First-principles data

CaPt3B [P-6m2, no. 187], neutral antisite platinum on the boron sublattice, periodic cell with 30 atoms | DFT-r2SCAN | density of states within about 0.4 eV of the Fermi energy 0.302 states/eV per atom
Co2NiSi3 [P-3m1, no. 164] | r2SCAN+rVV10 | cell volume per atom 10.4 A^3/atom
Bi3SbV4O16 [P2, no. 3] | MACE-MPA-0 (machine-learned potential) | cell volume per atom 13.8 A^3/atom
Cs2Pt3Te4 [Fmmm, no. 69], neutral vacancy on the platinum sublattice (site 1 of 2), periodic cell with 36 atoms | DFT-r2SCAN | theoretical largest eigenvalue gap in the neighborhood of the Fermi level 0.933 eV | theoretical ε(lowest unoccupied) − ε(highest occupied) 0.000 eV
ZrS2, thin (001)-oriented layer, approx. thickness 13 Å, Te instead of the outermost S | HISS+SOC (remark: doubtful: the k-points may have missed a band edge, or a crossing of bands) | theoretical energy band gap 0.18 eV
Nb2RuCo3 [P63/mmc, no. 194], (10-10)-oriented surface, 12.4 Å slab | DFT-r2SCAN | specific surface energy 2.58 J/m2
RaSrHfSnO6 [F-43m, no. 216], lanthanum substitutional on radium, 1/4 substitution | DFT-PBEsol | theoretical largest eigenvalue gap in the neighborhood of the Fermi level 3.685 eV | theoretical ε(lowest unoccupied) − ε(highest occupied) 0.000 eV
HfZr2S2Te3Se [Cm, no. 8] | HSE06+D3(BJ) | theoretical energy band gap 0.00 eV
CoPdNi4 [C2/m, no. 12] | DFT-HSE06 | theoretical energy band gap 0.00 eV
Y8Bi2Te3S3 [C2/m, no. 12] | DFT-r2SCAN | ρ 6.166 g/cc | ⟨dNN⟩ 2.901 Å | lattice constant a 14.71 Å | length of lattice vector b 8.496 Å | unit cell dimension c 8.478 Å | conventional unit-cell parameter β 125.2 deg
BaCaCuO3 [P-1, no. 2] | r2SCAN+SOC | density of states within about 0.4 eV of the Fermi energy 0.122 states/eV per atom
YPdZn [P31m], Au substituting for Zn, 1 in 9 | TM | density of states within about 0.4 eV of the Fermi energy 0.654 states/eV per atom
InAl3P4 [Pm, no. 6], neutral antisite indium on the phosphorus sublattice (site 1 of 4), periodic cell with 32 atoms | DFT-r2SCAN | M_tot per cell 2 Bohr magnetons | maximum atom-resolved spin moment 0.247 Bohr magnetons
Cs5AgO2Te [P4/mmm, no. 123] | DFT-HSE06 | theoretical largest eigenvalue gap in the neighborhood of the Fermi level 2.215 eV | theoretical ε(lowest unoccupied) − ε(highest occupied) 2.215 eV
Sc2Ni2In [P4/mbm], (100) surface, 7.1 Å film | DFT-PBEsol | theoretical energy band gap 0.00 eV
CdZn3Te4 [R3m, no. 160], indium substitutional on cadmium, 1/4 substitution | DFT-r2SCAN | energy of substitution 1.17 eV
Ca6O5F [C2/m, no. 12], (010)-oriented surface, 15.2 Å slab | DFT-HSE06 (remark: doubtful: it includes the strain energy of another functional's geometry) | specific surface energy 0.84 J/m2
cherepanovite (RhAs), (100)-oriented surface, 14.1 Å slab | TM (remark: doubtful: it includes the strain energy of another functional's geometry) | specific surface energy 1.90 J/m2
CrMnAl [I4mm], (100) surface, 7.1 Å film | DFT-PBEsol (remark: doubtful) | specific surface energy 3.06 J/m2
chalcopyrite CdGeAs2 [I-42d], Na substituting for Ge, 1 in 8 | MS1 (remark: doubtful: it includes the strain energy of another functional's geometry) | energy of substitution 2.03 eV
Zn8Te3Se5 [Cm, no. 8] | HSE06+D3 | mean bond length at the Te site for 4-fold coordination 2.673 Å | mean bond length at the Se site for 4-fold coordination 2.501 Å
Ca4Hf4O11 [Pm, no. 6], yttrium substitutional on hafnium (6-fold site), 1/8 substitution | DFT-PBEsol (remark: doubtful: two programs disagree under PBEsol) | energy of substitution -0.20 eV
Ta2W4PS9Se2 [P1], middle pair | rev-vdW-DF2 (remark: doubtful: it includes the strain energy of another functional's geometry) | energy change ΔE on forming the pair from isolated defects 0.004 eV
Ta2Mo3 [I4/mmm, no. 139], neutral vacancy on the molybdenum sublattice (14-fold site), periodic cell with 25 atoms | DFT-HSE06 | density of states within about 0.4 eV of the Fermi energy 0.561 states/eV per atom
TeSe2, two-dimensional crystal | N12 | E_vac − E_VBM 5.04 eV
La2IrNi4Sb3 [P-4m2, no. 115] | DFT-HSE06 | enthalpy of formation -0.66 eV atom⁻¹
Co3Cu3S8 [R-3m], neutral Cu-on-Co antisite, 28-atom cell, from the pure elements | DFT (LDA) (remark: doubtful: it includes the strain energy of another functional's geometry) | energy of formation 1.69 eV
Bi3SbSTe5 [Cm, no. 8], neutral vacancy on the bismuth sublattice (site 2 of 3), periodic cell with 30 atoms | HSE06+D3(BJ) (remark: doubtful: the moment doesn't fit the electron count, so bands are partly filled on this k-mesh) | theoretical largest eigenvalue gap in the neighborhood of the Fermi level 0.504 eV | theoretical ε(lowest unoccupied) − ε(highest occupied) 0.000 eV | M_tot per cell 2 Bohr magnetons | maximum atom-resolved spin moment 0.305 Bohr magnetons
Ba2MgF6 [I4/mmm, no. 139] | DFT-PBEsol | theoretical energy band gap 6.90 eV
SrInAlGe2 [P3m1, no. 156] | OFR2 (remark: doubtful: it includes the strain energy of another functional's geometry) | enthalpy of formation -0.39 eV atom⁻¹
CaTi2O4 [Cmcm, no. 63], tantalum substitutional on titanium, 1/12 substitution | DFT-PBEsol | energy of substitution 2.10 eV
Y2Pt6P [R-3m, no. 166], (0001)-oriented surface, 5.7 Å slab | HSE03 (remark: doubtful: it includes the strain energy of another functional's geometry) | specific surface energy 1.02 J/m2